First-principles data

Calculations on tetragonal F4MgNi [No. 109] with r²SCAN+U and HSE06 (remark: signs depend on the cell's orientation) yield a piezoelectric stress coefficient e15 of 0.01 C/m², a piezoelectric stress coefficient e31 of -0.01 C/m² and a piezoelectric stress coefficient e33 of 0.00 C/m².

Calculations on Ag2Ga2SeS3 [C2] with r²SCAN (remark: signs depend on the cell's orientation) yield a piezoelectric stress coefficient e14 of -0.07 C/m², a piezoelectric stress coefficient e16 of -0.22 C/m², a piezoelectric stress coefficient e21 of -0.25 C/m², a piezoelectric stress coefficient e22 of -0.03 C/m², a piezoelectric stress coefficient e23 of 0.27 C/m² and a piezoelectric stress coefficient e25 of 0.13 C/m².

Calculations on monoclinic Hf3O8Sn [No. 3] with r²SCAN (remark: signs depend on the cell's orientation) yield a piezoelectric stress coefficient e34 of -0.25 C/m² and a piezoelectric stress coefficient e36 of 0.11 C/m².

Calculations on tetragonal AlCuSe4Sn [No. 82] with r²SCAN+rVV10 and r²SCAN (remark: signs depend on the cell's orientation) yield a piezoelectric stress coefficient e14 of 0.14 C/m², a piezoelectric stress coefficient e15 of 0.09 C/m², a piezoelectric stress coefficient e31 of 0.05 C/m² and a piezoelectric stress coefficient e36 of 0.15 C/m².